According to PBE, Si₄C₃Ge in #8 has a volume of 12.8 Å³ per atom. At the PBE level, Y₃SbAs₂ in #71 shows a volume of 26.4 Å³ per atom.